First-principles data

With r²SCAN ΔSCF on r²SCAN+rVV10 geometries, we obtain for a surface W atom (bonded to 10 W, and to Si of the adsorbate; 0.1 Å above the adsorbate-free surface's top heavy atom; one of 3 alike) beside reacted Si(nPr)Cl3 (split into C3H7Si (on W) and 3 × Cl (on W)) on clean (110) surface of tungsten (coverage 0.88 × 10¹⁴ cm⁻²) (remark: its lab check passed, but had no case like this; other products may be lower) a core-level W 4f7/2 binding energy (from the Fermi level, calibrated to one measured line) of 31.22 eV, a core-level W 4f7/2 binding-energy shift (relative to the substrate's own line) of -0.17 eV, an initial-state part of the W 4f7/2 shift (relative to the substrate's own line) of -0.01 eV and a final-state (screening) part of the W 4f7/2 shift (relative to the substrate's own line) of -0.16 eV.